Computed values

Calculations on WMoO6 in Pnma, no. 62 with HSE yield a volume of 14.2 Å³/atom.
With r²SCAN, we obtain for Li8Te2SeS in I4/mmm a volume of 19.8 Å³/atom.
Calculations on Cs2ThSe3 in P21/m, no. 11 with HSEsol yield a volume of 36.9 Å³/atom.
Calculations on RuGaAl in P4/nmm with r²SCAN yield a volume of 13.8 Å³/atom.
Calculations on Nb4O7 in P-1, no. 2 with r²SCAN yield a volume of 14.5 Å³/atom.
With r²SCAN, we obtain for Ba3SrAl8 in R3m, no. 160 a volume of 25.1 Å³/atom.
Calculations on LiBiSI2 in P3m1, no. 156 with r²SCAN+D4 yield a volume of 32.2 Å³/atom.
With r²SCAN, we obtain for Ta3W12ReN24 in P-31m a volume of 11.0 Å³/atom.
With r²SCAN+rVV10, we obtain for SrSnAs2 in C2/c, no. 15 a volume of 29.1 Å³/atom.
With r²SCAN, we obtain for SrY2Al8C8 in P2/m, no. 10 a volume of 14.0 Å³/atom.
With r²SCAN+rVV10, we obtain for GeSi7C8 in P3m1, no. 156 a volume of 10.5 Å³/atom.
Calculations on Cs2Sc15In14Te31 in R3, no. 146 with r²SCAN+rVV10 yield a volume of 30.9 Å³/atom.
With r²SCAN+D4, we obtain for Ge2As2Te5 in P-3m1, no. 164 a volume of 27.4 Å³/atom.
With r²SCAN, we obtain for NbGe in P213, no. 198 a volume of 16.9 Å³/atom.
Calculations on ThTeSe in Pnma with r²SCAN yield a volume of 28.4 Å³/atom.
With r²SCAN+rVV10, we obtain for Tb7Cu3Te12 in P1, no. 1 a volume of 30.8 Å³/atom.